Calculations on the thermal ALD cycle Ir(CH2CHCH2)3 / purge / NH3 / purge for Ir on Ir(111) (doses: 10 Pa for 2 s then 100 Pa for 10 s, with 5 s purges) with a mean-field microkinetic model on rev-vdW-DF2 (worse than guessing on published processes) (remark: this model missed its lab check; the precursor already loosens a ligand as it lands; the model has no sink for the precursor's carbon, so any that stays limits growth; no growth of Ir, with solid C favoured; that may be false, as this functional puts deposition too far uphill) yield a net Ir atom uptake per ALD cycle at 100 °C of 0.00 atoms/nm² and a net Ir atom uptake per ALD cycle at 200 °C of 0.055 atoms/nm².